DFT results

| Compound | Space group | Case | Method | Remark | Result |
|---|---|---|---|---|---|
| W5RuIr4 | P4/mmm | - | DFT (r2SCAN) | - | cell volume per atom 14.9 Å³/atom |
| FeAuZn | P4/nmm | - | SevenNet-l3i5 (machine-learned potential) | doubtful: it relaxed to a cell whose proportions differ from the given one's by over 8% | min. optical phonon freq. at Γ (imag. as negative) 45.44 cm⁻¹ |
| CoPtNi3 | I4mm | - | EAM (force field) | without LO-TO splitting | maximum zone-center phonon frequency (no LO-TO splitting) 297 cm⁻¹ |
| HfTiSe4 | P2/m | Sb substituting for Ti, 1 in 4 | DFT (r2SCAN) | doubtful: it includes the strain energy of another functional's geometry | substitution energy E_sub 3.61 eV |
| Fe8Zn | I4/mmm | neutral missing iron atom (VFe) (14-fold site), 27-site supercell, μ_Zn at the Zn-rich limit | DFT (PBEsol) | - | ΔEf 1.71 eV |
| Cu4SnSb | F-43m | - | DFT (r2SCAN) | - | D(E) averaged from about 0.4 eV below to about 0.4 eV above EF 0.310 states/eV per atom |
| YCo2Si2 | I4/mmm | (100) surface, 3.8 Å film | DFT (PBEsol) | - | D(E) averaged from about 0.2 eV below to about 0.2 eV above EF 0.945 states/eV per atom |
| SnSi4C2Ge3 | Cm | aluminum dopant on a silicon site (AlSi) (next to 2 C), 1/12 substitution | optB88-vdW | doubtful: it includes the strain energy of another functional's geometry | substitution energy E_sub -1.20 eV |